{"formula": "Pt/Ru(0001) with an interlayer of Co (25 °C, 1 Pa)", "xc": "RPBE", "remark": "counted from water less hydrogen", "ΔE_O [eV]": 2.40}
{"formula": "Pt/Ir(111), 250 °C, 10000 Pa", "xc": "Our DFT code (PBE)", "remark": "counted from water less hydrogen", "ΔE_O [eV]": 1.79}
{"formula": "Cu(111) surface under +2% strain at 235 °C and 10000 Pa", "xc": "RPBE", "remark": "counted from water less hydrogen", "ΔE_O [eV]": 0.95}
{"formula": "Cu on Ni(111) at 200 Pa and 250 °C", "xc": "VASP (RPBE)", "remark": "counted from water less hydrogen", "ΔE_O [eV]": 1.12}